Simulation summary

[DFT-r2SCAN] amorphous In-Zn-O with In:Zn = 5:1, In atom (bonded to 6 O; 3.72 Å from the defect) at interstitial H (charge -1; as H on metal; nearest metals In at 1.7 Å, In at 1.8 Å, In at 2.7 Å, Zn at 3.4 Å and Zn at 3.6 Å) (remark: not checked against measurements; a learned potential made the glass; usually not the lowest form at this charge; without the cell's charged background, about 0.2 eV higher per unit of positive charge; with the core hole its sign may differ): initial-state In 1s core-level binding energy shift relative to the In average in the defect-free film = -0.27 eV, In 1s binding energy shift without final-state effects, relative to the same atom in the absence of the defect = -0.22 eV
[r²SCAN+rVV10] individual O atom on an uncovered InP(110) substrate (remark: this method missed its lab check on barriers): activation energy for adatom hopping in the second easiest direction = 2.220 eV
[ωB97X-D3(BJ)] gas-phase protolysis MoH2(EtCp)2 + CH3OH → MoH(CH3O)(EtCp)2 + H2: molar reaction entropy Δ_rS at T = 298 K and p = 1 bar = -74.3 J/(mol K), ΣZPE(products) − ΣZPE(reactants) = -15.8 kJ mol⁻¹
[r²SCAN-D4/SMD//B3LYP-D4] the aqueous cleavage of the Si-O bond of Si(OSiH3)F2-OSiH3 (a cluster model of SiO2) by H3PO4, no further explicit waters, etchant at 1 mol/L, associative path (remark: this method missed its lab check): maximum Gibbs energy rise from the reactants or any minimum to a later transition state at 25 °C = 55.0 kJ mol⁻¹, log10 of the Eyring rate constant per bond (s⁻¹) at 25 °C and 1 M etchant = 3.2
[PBEsol ΔSCF on r²SCAN+rVV10 geometries] amorphous Al₂O₃ with 7.2 OH groups/nm², N atom (bonded to 2 C and W, and to Al of the surface) of intact adsorbed W(NtBu)2(NMe2)2, areal coverage of 0.45 per square nanometer (remark: its lab check passed, but had no case like this; one small patch, and a learned potential made the glass; the surface is metastable, as it has a lower form; at best metastable, as a reacted form is lower): N 1s binding energy (referenced to the vacuum level of the adsorbate-free surface, calibrated to one measured line) = 403.70 eV
[DFT-r2SCAN] silicon (Fd-3m), gold replacing silicon at the Shockley partial of 90° character, Burgers vector 1/6⟨112⟩, line along ⟨110⟩, glide plane (111), core structure: glide set, with the single-period reconstruction, one defect per 15.4 Å of line: nearest-neighbor distance of Au in bulk, q = 0 = 2.42 Å, Lowdin charge of Au, bulk defect in charge state 0 = 0.69 e, Hirshfeld moment on the Au atom in the bulk crystal (q = 0) = 0.56 μB, relaxation volume in the bulk, charge state 0 = 3.2 Å^3
[rev-vdW-DF2] bare TiC(100), ordered monolayer of the thiol C8H18S (R-SH → RS* + ½ H2, R = octyl), 4.29 molecules per nm², 2 per cell (remark: this kind of calculation missed its lab check): film thickness from the topmost atom of the uncoated substrate to the topmost atom of the monolayer, ignoring hydrogen = 9.1 Å
[RPBE//rev-vdW-DF2] CH₃ on Al-terminated Al₃Ta(110) with 8.6 Cl atoms per nm² preadsorbed, in-plane cell area 1.4 nm² (remark: the same calculation in rev-vdW-DF2 missed its lab check on clean surfaces; the surface itself rearranges; the layer rearranges into a lower form than its reference; may include a further rebuilding of the surface): E_ads (negative if bound) = -0.49 eV, coverage-induced change in adsorption energy from the clean surface (positive if weaker) = 1.31 eV
[HISS] Si vacancy with added 4 H near the interface of pseudomorphic Si0.5Ge0.5 on Si(001), 3.4 Å from interface 1 on the Si side (remark: one site in one model; the defect moves or rebonds away from this site; not checked against measurements): E_b relative to 4 isolated H atoms (E_b > 0 if bound), E_F at midgap of Si₀.₅Ge₀.₅ = 12.78 eV
[B3LYP-D4/C-PCM with no outer waters] aqueous species Mn(C₁₀H₁₂N₂O₈)(H₂O)²⁻, pentagonal bipyramidal, sextet, ligand bound by 2 amine N and 4 carboxyl O; ligand, in any protonation state: ethylenediaminetetraacetate: highest harmonic frequency = 3832 cm-1
[r²SCAN+rVV10] amorphous SiO₂ with 4.1 OH/nm², band of the antisymmetric deformation of CH3 bonded to O (4 modes per cell) at the reacting site after the step O-H* + O-Hf(OMe)3* → (O)2Hf(OMe)2* + MeOH (earlier: Hf(OMe)4 monomer binds at O-H and loses OMe as MeOH), in-plane cell area of 1.5 nm² (remark: such values missed their lab check in r2SCAN+rVV10; one small patch, and a learned potential made the glass; the product may have lower forms): intensity-weighted band centre (harmonic) = 1491 cm-1, harmonic vibrational frequency upon H-to-D isotopic substitution = 1075 cm-1
[r²SCAN molecular dynamics] antimony telluride, primary Te recoil, quintuple-layer tetradymite, 6 bonded Sb, 140 atoms at 0 K with the r2SCAN+rVV10 lattice, PKA direction roughly 3° from [11-20], 45° from pointing at a bonded neighbour, its line passing 0.2 Å from the Te atom 4.3 Å ahead (remark: not checked against measurements; may depend on the cell's size, as an interstitial ended nearer an image of its vacancy; from the kinematics of one head-on collision with a free atom): lowest H ion impact energy that can deliver the threshold recoil for any residual damage = 694 eV, lowest He ion impact energy that can deliver the threshold recoil for any residual damage = 183 eV, lowest B ion impact energy that can deliver the threshold recoil for any residual damage = 75.0 eV, lowest F ion impact energy that can deliver the threshold recoil for any residual damage = 47.9 eV, lowest Ar ion impact energy that can deliver the threshold recoil for any residual damage = 29.7 eV, lowest As ion impact energy that can deliver the threshold recoil for any residual damage = 23.2 eV
[DFT-HSE06] an O vacancy near the interface of amorphous Al2O3 on ZnO(11-20), 5.3 Å into the amorphous Al2O3 from interface 2, at a site bonded to 3 Al (remark: one site in one model; this method missed its lab check): a_iso (27Al, atom with the most spin, q = +1) = 629.2 MHz
[r²SCAN+rVV10//rev-vdW-DF2] Rh(CH₂CHCH₂)₂* + O* → Rh(CH₂CHCH₂)(CH₂CHCH)* + OH* step on the (100) surface of Rh (remark: this method puts whole depositions too far uphill): energy change of the surface reaction, each species adsorbed on its own = -0.18 eV
[r²SCAN+rVV10] Pca2₁ HfO₂ with 6.25% Ca on cation sites, compensated by vacancies on 3.12% of O sites, in-plane cell vectors of the polar phase's (001) plane scaled by +2% biaxial strain, own orientation of lowest energy, one special quasi-random Hf₃₀Ca₂O₆₂ cell (remark: not checked against measurements): energy relative to the polar orthorhombic Pca2_1 film = -19.1 meV per formula unit
[DFT-r2SCAN] cubic boron arsenide, Hf-on-B substitution (Hf_B), charge state -1, Hf relaxed off-center, resembling an interstitial–vacancy pair (remark: rough, as its electronic state depends on the k-points): Hf displacement from the ideal lattice site = 1.98 Å
[harmonic transition-state theory on RPBE//rev-vdW-DF2] elementary step CH₃CH₂I* → CH₂CH₂I* + H* on the Ru(0001) surface precovered by 1.9 chd nm⁻², 1.59 nm² cell, chd: 1,3-cyclohexadiene (remark: only an estimate, as no saddle converged; may be too fast, as any rise to the separated fragments isn't counted; a reactant or product has no intact minimum; further bonds break past the saddle): log10 k_f(200 °C) in s⁻¹ = -0.1, log10 k_f(300 °C) in s⁻¹ = 2.0, log10 k_f(400 °C) in s⁻¹ = 3.5
[ωB97M-V/SMD//B3LYP-D4] second transition state in the aqueous cleavage of the Si-N bond of Si(OSiH3)(NH2)2-NHSiH3 (a cluster model of silicon oxynitride) by HF with H3PO4, 3 further explicit waters, etchant at 1 mol/L, its parts already together, associative path; at this point: H transfer: Si-N Wiberg bond order (bond to the leaving group) = 0.74, intrinsic atomic orbital partial charge on the central silicon atom = 1.81 e, partial charge on the leaving nitrogen from intrinsic atomic orbital analysis = -1.16 e
[DFT-r2SCAN] beta-silicon nitride (P6₃/m), Hf-Mg pair (Hf_Si–Mg_Si), in the q = 0 charge state: Bader partial charge q on one nitrogen atom lying 1.2 Å from the defect center = -1.91 e, Bader partial charge q on one nitrogen atom lying 2.1 Å from the defect center = -1.54 e, Bader partial charge q on one nitrogen atom lying 2.2 Å from the defect center = -1.53 e, Bader partial charge q on one nitrogen atom lying 2.4 Å from the defect center = -2.28 e, Bader partial charge q on one nitrogen atom lying 2.5 Å from the defect center = -2.13 e, Bader partial charge q on one silicon atom lying 2.8 Å from the defect center = 3.10 e
[RPBE] regular Si-O bond adjacent to the HfSiO₄/Si(001) interface, 0.1 Å into the Si from interface 1, the upper (001) face of Si against HfSiO4, total charge 0, reaction: Si-O + HF → Si-F + H-O (remark: one path at one site in one model; the end is hardly a minimum; no saddle lies above both ends; not checked against measurements): E_TS − E_FS = 0.00 eV
[DFT-PBEsol] clean Mo(110) surface, band of the skeletal bend at CH bonded to two C and two Mo (mixed with the bend of CH bonded to two C and two Mo; the higher in wavenumber of 2 such; one mode per cell) at the reacting site before the step C5H5* + H* → CpH (earlier: CpH dissociates at a bond to H), in-plane cell area of 1.1 nm² (remark: not checked against measurements): IR band intensity per simulation cell (electric field along the surface normal) = 0.0 km/mol
[rev-vdW-DF2] CH₂CH₂I on Ir(111) with 1.9 preadsorbed MeCp ligands per nm², in-plane cell area 1.61 nm² (remark: this method missed its lab check on clean surfaces; the clean surface's cell may differ in width): coverage-induced change in adsorption energy from the clean surface (positive if weaker) = 0.28 eV
[RPBE//r²SCAN+rVV10] hydroxylated monoclinic HfO2(-111), with 2.3 terminal OH and 2.3 bridging OH per nm², reaction O-H* + SiMe3(OMe) → O-SiMe3* + MeOH (first ligand exchange), 1.31 nm² cell (remark: r2SCAN+rVV10 missed its lab check on barriers; the barrier may be largely the molecule's release from another site; the path ends above the lowest product, and the step's own rise may be far lower; the saddle covers only part of the step): overall energy barrier including desorption (largest rise from any state to a later one) = 1.45 eV
[r²SCAN+rVV10 with HSE06 band edges] In4AsP3 (P-43m), interstitial Pt, an ordered alloy (remark: a lower state may be missing; such peaks were too low in GaN): PL band maximum ħω_max for radiative capture of a CBM electron in charge state +1 = 0.62 eV
[r²SCAN + transition-state theory] H-occupied O vacancy in amorphous In-Al oxide with In:Al = 2:1, averaged over sites (remark: a learned potential made the glass; not checked against measurements): lg(k/s⁻¹) at 100 °C of the lowest-barrier reaction turning metal-bound H into hydroxyl, q = +1 = 0.1, lg(k/s⁻¹) at 250 °C of the lowest-barrier reaction turning metal-bound H into hydroxyl, q = +1 = 3.8, lg(k/s⁻¹) at 400 °C of the lowest-barrier reaction turning metal-bound H into hydroxyl, q = +1 = 6.0
[DFT-r2SCAN] amorphous In-Ga oxide (In:Ga = 2:1), O atom (bonded to 2 In and 2 Ga at 1.91 to 2.52 Å), defect-free, quenched sample 4 (remark: such values missed their lab check; a learned potential made the glass): ¹⁷O NMR quadrupolar coupling parameter C_Q = 4.07 MHz, electric field gradient asymmetry parameter = 0.86
[DFT-r2SCAN] (Ca, Ti) co-doped layered hexagonal AlN with 16.7% Ca and 16.7% Ti on the cation sites, layers held flat, in-plane lattice fixed to that of wurtzite (0001) at -1% biaxial strain, one Al₃₂Ca₈Ti₈N₄₈ special quasirandom structure (remark: not checked against measurements): a-axis lattice parameter = 3.222 Å, unit-cell parameter c = 4.619 Å
[r²SCAN+rVV10] Hf₀.₅Zr₀.₅O₂ (polar orthorhombic, No. 29) doped with La on 6.25% of cation sites and H on 3.12% of anion sites, unstressed, disorder represented by a single Hf₁₅Zr₁₅La₂O₆₂H₂ quasirandom cell: effective coordination number around O = 3.3, average bond distance of O to its bonded neighbors = 2.143 Å, effective coordination number around H = 2.9, average bond distance of H to its bonded neighbors = 2.100 Å
[DFT-HSE06] strontium and tungsten co-doped HfO₂, monoclinic P21/c polymorph, 3.12% and 3.12% of cation sites respectively, unstressed, disorder represented by a single Hf₃₀SrWO₆₄ quasirandom cell (remark: not checked against measurements): tr(ε_∞)/3 = 4.30
[HSE06 on r²SCAN geometries] β-Ga2O3 (C2/m) with As on 4.17% of the Ga sites (1.6×10²¹ cm⁻³), periodic array of neutral dopants, site beside 6 O, at the undoped r2SCAN lattice, site symmetry m, no spin-orbit coupling (remark: not checked against measurements; another form is close in energy, and other methods may prefer it; one dopant per cell can't show mixed charge states): number of mobile carriers per dopant in the bands of the host = 0.00
[DFT-HSE06] amorphous Al₂O₃/amorphous InGaZn₄O₇ heterostructure, Al atom (bonded to 4 O at 1.74 to 1.89 Å; 2.6 Å from the defect's centre; 2.2 Å into the amorphous Al2O3 from the interface) at interstitial O (charge 0; 1.4 Å into the amorphous Al2O3 from the interface) in a stack (remark: one small model of the interface; includes a wider rearrangement of the stack; atoms move off their sites): ground-state IAO charge of Al = 1.37 e
[r²SCAN+rVV10] PbF₂(111) in the β phase, reaction Pb* + 2 F* + 2 Sn(acac)2(g) → Pb vacancy + Pb(acac)2(g) + 2 SnF(acac)(g) at a top Pb atom (originally bonded to 7 F), surface area of 1.35 nm² per cell (remark: this method missed its lab check on which materials etch; may include a rearrangement of the surface; the vacancy's form may be peculiar to r2SCAN+rVV10): overall ΔE per removed atom = 2.04 eV